Calculated properties

| Formula | Space group | System | Method | Remark | Result |
|---|---|---|---|---|---|
| AgSi2AsP2 | Cc | - | r²SCAN | - | ρ_calc 4.114 g cm⁻³; ⟨d_NN⟩ 2.282 angstrom; a-axis lattice constant 6.663 angstrom; b lattice parameter 11.65 angstrom; lattice parameter c 6.570 angstrom; conventional unit cell angle β 107.7 deg |
| Na2CN2 | C2/m | - | r²SCAN | - | m_h* (harmonic average over directions) 2.535 m₀ |
| chalcopyrite ZnSnP2 | - | +1% biaxial strain in the (001) plane | GGA-PBEsol | - | median of the energy distribution of optical transitions 3.687 eV; E_strain 1.414 meV per atom; avg. in-plane stress (+ = tension) 1.054 GPa |
| BaSrLaTaO6 | #8 | +3% uniaxial strain along [001] | r²SCAN | doubtful | m_h* (harmonic average over directions) 2.944 m₀ |